First-principles data

Calculations on AlCuGeS4 in I-4, no. 82 with DFT-r2SCAN yield a density of 3.39 g/cm³, an energy above competing phases of 0 meV/atom and a cohesive energy of 4.04 eV/atom. Measurements on AlCuGeS4 (tetragonal) find a density of 3.4 g/cm³ (calculated from lattice parameters, X-ray). With DFT-r2SCAN, we obtain for In5Ir2Sr in Immm, no. 71 a density of 9.27 g/cm³, an energy above competing phases of 23 meV/atom, a cohesive energy of 3.90 eV/atom and a states at Fermi level of 0.46 per eV per atom. With DFT-r2SCAN, we obtain for HfTi5N6 in C2/m a density of 7.03 g/cm³, an energy above competing phases of 21 meV/atom, a cohesive energy of 6.79 eV/atom and a states at Fermi level of 0.41 per eV per atom. With r2SCAN+rVV10, we obtain for realgar (As4S4) in P21/c a density of 3.55 g/cm³, an energy above competing phases of 24 meV/atom and a cohesive energy of 3.21 eV/atom. Experimentally, As4S4 (P21/c) has a density of 3.56 g/cm³ (realgar, 298 K). Calculations on ZrAg3Te4 in Pm, no. 6 with DFT-r2SCAN yield a density of 6.68 g/cm³, an energy above competing phases of 119 meV/atom, a cohesive energy of 3.27 eV/atom and a states at Fermi level of 0.28 per eV per atom. Calculations on Nb10C7 in C2/m, no. 12 with DFT-r2SCAN yield a density of 7.60 g/cm³, an energy above competing phases of 48 meV/atom, a cohesive energy of 7.53 eV/atom and a states at Fermi level of 0.34 per eV per atom. With r2SCAN+rVV10, we obtain for Pb2SeS in R-3m, no. 166 a density of 7.91 g/cm³, an energy above competing phases of 4 meV/atom and a cohesive energy of 3.66 eV/atom. With DFT-r2SCAN, we obtain for Fe2LaH6 in P6/mmm, no. 191 a density of 5.41 g/cm³, an energy above competing phases of -17 meV/atom, a cohesive energy of 3.38 eV/atom and a states at Fermi level of 0.10 per eV per atom.